Calculated properties

| compound | symmetry | case | method | remark | result | experiment |
|---|---|---|---|---|---|---|
| Cu2ZrSeS2 | C2/m | - | HSE | - | electronic contribution to the dielectric constant 7.81; refraction index 2.80; optical anisotropy Δn 0.371; sub-bandgap reflectance 0.224; α_el 20.1 Å³ per formula unit | - |
| Ta2Ge | I4/mcm | - | PBEsol with spin–orbit coupling | - | energy below which phonons contribute half of the electrical resistivity at 77 K 11 meV | - |
| ZnInF6 | R-3 | at 300 K | r²SCAN | - | 50% quantile of the κ_L-weighted phonon frequency distribution for a 100 nm grain size 56 cm^-1; 90% quantile of the κ_L-weighted phonon frequency distribution for a 100 nm grain size 187 cm^-1 | - |
| BaCdAs2O7 | P-1 | - | r²SCAN | - | r.m.s. amplitude of vibration of arsenic parallel to the a axis at 298 K 0.080 angstrom; r.m.s. amplitude of vibration of arsenic parallel to the b axis at 298 K 0.085 angstrom; rms thermal displacement of As atoms parallel to c at 298 K 0.086 angstrom; r.m.s. amplitude of vibration of oxygen parallel to the a axis at 298 K 0.112 angstrom; r.m.s. amplitude of vibration of oxygen parallel to the b axis at 298 K 0.110 angstrom; rms thermal displacement of O atoms parallel to c at 298 K 0.106 angstrom | - |
| In3GaO6 | Ia-3 | holes | HSE06 with spin–orbit coupling | - | maximum power factor per unit relaxation time (PF/τ) at 300 K 18 ×10¹⁰ W/(m K² s); maximum power factor per unit relaxation time (PF/τ) at 600 K 20 ×10¹⁰ W/(m K² s); maximum power factor per unit relaxation time (PF/τ) at 900 K 19 ×10¹⁰ W/(m K² s) | - |
| Zn4MnSe4S | Imm2 | - | r²SCAN and PBEsol+U | - | max. thickness-shear k² 0.2 %; maximum e_31,f of a clamped film 0.07 C/m²; energy harvesting figure of merit in the optimum orientation 0.06 GPa | - |
| La3VO6 | Cmc21 | - | r²SCAN+U and HSE06 | - | maximum polar LO phonon wavenumber 654 cm^-1 | - |
| Ge3As2Te6 | R3m | - | r²SCAN with spin–orbit coupling | The undoped crystal's own electrons and holes change the coefficient by 10 μV/K or more up to 10²⁰ per cm³ at 300 K, up to 10²⁰ at 600 K and up to 10²⁰ at 900 K, and the second set's often at heavier doping and lower temperature too. Those values hang on the overlap, and on giving electrons and holes the same relaxation time. r2SCAN can close a real gap. HSE06 gives these bands no gap | σ/τ at zero doping and T = 300 K 21 ×10¹⁸ per Ω m s; σ/τ at zero doping and T = 600 K 25 ×10¹⁸ per Ω m s; σ/τ at zero doping and T = 900 K 29 ×10¹⁸ per Ω m s | - |
| brushite (CaHPO4·2H2O) | - | - | r²SCAN+rVV10 | - | E_form -1.92 eV/atom | formation enthalpy = -1.921 eV/atom (298 K) |
| ordered Cr3Ga0.5Al0.5 | Pm-3 | - | r²SCAN | - | average vibrational frequency of the chromium atoms 188 cm^-1; average vibrational frequency of the gallium atoms 171 cm^-1; average vibrational frequency of the aluminum atoms 295 cm^-1 | - |
| CaZn2P2 | P-3m1 | - | r²SCAN | - | maximum polar LO phonon wavenumber 342 cm^-1 | - |
| CaCO3 | P321 | - | r²SCAN | - | computed band gap 5.73 eV | - |
| CoMnO4 | Pmc21 | - | r²SCAN+U+rVV10 and HSE06 | signs depend on the cell's orientation | piezoelectric strain tensor component d15 6.5 pC/N; piezoelectric strain tensor component d24 7.1 pC/N; piezoelectric strain tensor component d31 0.1 pC/N; piezoelectric strain tensor component d32 0.1 pC/N; piezoelectric strain tensor component d33 -0.5 pC/N | - |
| AgGaSnSe4 | I-4 | at 300 K | r²SCAN+rVV10 | - | phonon thermal conductivity 2.1 W m-1 K-1; monoisotopic lattice thermal conductivity 2.1 W m-1 K-1; phonon thermal conductivity for a grain size of 100 nm 1.2 W m-1 K-1; lattice contribution to the thermal diffusivity 1.4 mm²/s; C_V 1.48 MJ/(m³ K); anharmonic phonon linewidth as a percentage of phonon frequency (weighted by heat capacity) 2.0 | - |
| BaSrMgSbAs | Cmc21 | - | r²SCAN+rVV10 | - | vibrational Helmholtz free energy at 50 K 22 meV per atom; vibrational Helmholtz free energy at 100 K 17 meV per atom; vibrational Helmholtz free energy at 200 K -9 meV per atom; vibrational Helmholtz free energy at 298 K -46 meV per atom; vibrational Helmholtz free energy at 600 K -202 meV per atom; vibrational Helmholtz free energy at 1000 K -470 meV per atom | - |
| Cu2HgSiS4 | Pmn21 | - | r²SCAN | - | refractive index for polarisation parallel to the a-axis 2.853; refractive index n_b (E ∥ b) 2.750; refractive index n_c (E ∥ c) 2.913 | - |